- β-trisilicon tetranitride (space group P63/m, #176), Al_i center, net charge +3 e: HSE06 distance from Al to N (the 6 nearest N) 2.26 Å, stretching force constant between Al and N (the 6 nearest N) -1.9 eV/Å²
- zinc-blende boron nitride, Al_i center, net charge +3 e: r2SCAN distance from Al to N (the nearest N) 1.73 Å, stretching force constant between Al and N (the nearest N) 24.9 eV/Å², distance from Al to N (the 2nd to 4th nearest N) 1.76 Å, stretching force constant between Al and N (the 2nd to 4th nearest N) 21.1 eV/Å²